Computed values

PbThV2O8 [I-4m2] by r2SCAN meta-GGA -> ΔEf -2.83 eV atom⁻¹
YFe [R-3m] by r²SCAN+rVV10 -> ΔEf 0.16 eV atom⁻¹
Eu3H [P63/mcm] by r2SCAN meta-GGA -> average volume per atom 30.0 Å³ per atom
rock-salt germanium telluride by r2SCAN meta-GGA -> net magnetization 0.00 Bohr magnetons per atom
Zr2Zn3Al [R-3m] by r²SCAN+rVV10 -> Wulff-shape surface energy Σγ_hkl A_hkl/ΣA_hkl 1.968 J/m^2, equilibrium morphology flatness 1.01, degree of elongation of the equilibrium particle shape 1, sphericity of the Wulff shape 0.97, formation energy of a 5 nm nanoparticle -0.196 eV atom⁻¹
Ni3Pt2(-1 2 1) surface [P-1, triclinic] by r2SCAN meta-GGA -> surface formation energy 1.79 J/m^2
RbHgSb [P63/mmc, hexagonal] by r²SCAN+rVV10 -> shear modulus 16 GPa, E-modulus 40 GPa
Sr3BiN [P63/mmc, hexagonal] by r2SCAN meta-GGA -> shear modulus 16 GPa, E-modulus 42 GPa
Ba8Sr8Ca7SnMo8O48 [F-43m, cubic] by r2SCAN meta-GGA (remark: the magnetic order is undecided) -> net magnetization 0.02 Bohr magnetons per atom
Ti2W2C3 [R-3m, rhombohedral] by r2SCAN meta-GGA -> shear modulus 171 GPa, E-modulus 432 GPa
LaYMn4Si4 [P4/mmm, tetragonal] by r2SCAN meta-GGA -> average volume per atom 17.7 Å³ per atom
Cu7TlP16 [P1, triclinic], gap: HSE06, wavelength: 589, thickness: 500 by r²SCAN with independent particles and HSE06's gap -> polarization anisotropy of the absorption onset 0.06 eV, absorption coefficient at 589 nm 23.20 per μm, maximum theoretical power conversion efficiency (PCE) of a solar absorber layer 500 nm thick 11.7 %, electronic contribution to the relative permittivity at the independent-particle level 14.98
Cu2In2SeS3 [C2, monoclinic], Cd incorporated on the In sublattice (CdIn) by a hydrogen-like model (on r²SCAN's band mass) (remark: a hydrogen-like estimate) -> deepest defect level measured from the nearest band edge 0.05 eV, dopant acceptor level above the VBM 0.05 eV
YNbRu2 [P4/mmm] by r2SCAN meta-GGA -> incompressibility 167 GPa
Mg23Zn8SnS32 [P-42m, tetragonal] by r2SCAN meta-GGA -> r2SCAN-calculated ε_inf 4.30
AgMoO2(AsO4) [Pnma, orthorhombic] by r2SCAN meta-GGA -> ΔEf -1.46 eV atom⁻¹
SbSe2 [C2/m] by an optimally tuned hybrid (PBE-based) -> optimally tuned αSR 23.1 %, second central moment of the Wannier function used in the tuning procedure 3.77 Å²
Lu17Al6OsO36(1 -1 0) surface [P1, triclinic] by r2SCAN meta-GGA (remark: may be polar) -> surface formation energy 1.55 J/m^2
TaFeP [Pnma] by r2SCAN meta-GGA -> ΔEf -0.73 eV atom⁻¹
Hg7Cd8TcTe8S8 [P1, triclinic] by r²SCAN+rVV10 -> net magnetization 0.00 Bohr magnetons per atom
Hf5Zn3(1 1 0) surface [P4/mmm, tetragonal] by r2SCAN meta-GGA -> surface formation energy 2.01 J/m^2
InV3O9 [C2/c, monoclinic] by a search for surface states (r²SCAN) (remark: may differ on a face or cut of like energy; a learned potential puts a cut that couldn't be used 0.12 J/m² lower) -> calculated extension of empty surface states into the gap from the conduction band edge 0.16 eV, calculated in-gap extent of occupied surface states above the bulk VBM 0.41 eV, calculated combined extension of occupied and unoccupied surface states into the gap 0.57 eV
calcium scandate (CaSc2O4) [Pnma, orthorhombic] by a search for hops corrected in HSE06 (with a learned potential, which alone relaxed some or all structures) (remark: here with no correction for the supercell's size) -> Em(V_O) for 3D percolation (HSE06) 1.43 eV
PtZr23N12 [Pmm2, orthorhombic] by r2SCAN meta-GGA -> ΔEf -1.30 eV atom⁻¹
Ba(BF4)F(1 0 0) surface [Pmn21, orthorhombic], atoms: as cut by r²SCAN+rVV10 -> ionization energy (IE) calculated with a semilocal XC functional 8.48 eV, χ (semilocal DFT) -0.28 eV
Y5Ni2 [C2/c, monoclinic] by DFT (PBEsol) -> net magnetization 0.00 Bohr magnetons per atom
Sr7MgW16O48 [C2/m, monoclinic] by r²SCAN+U -> maximum local magnetic moment 0.44 Bohr magnetons, spontaneous magnetization 0.00 T, FM stabilisation energy against the most favourable competing order -2 meV per magnetic atom
Zr2TaC2 [C2/c], (10-1) surface by the study of adsorption in BEEF-vdW (on RPBE's structures) -> Bayesian error estimate for the CO adsorption energy (BEEF-vdW) 0.38 eV
ErMnSi(1 0 2) surface [Pnma, orthorhombic] by r2SCAN meta-GGA -> surface formation energy 1.57 J/m^2
K3As2Te4 [P21/c, monoclinic] by r2SCAN meta-GGA -> average volume per atom 39.3 Å³ per atom
Nb5S8 [P312], (0001) surface by r2SCAN meta-GGA -> E_vac − EF 6.14 eV
Zr5NbC5 [C2/m] by r2SCAN meta-GGA -> density ρ 6.65 g/cm³, energy relative to competing phases 66 meV/atom, E_coh 7.50 eV atom⁻¹, D(EF) 0.29 per eV per atom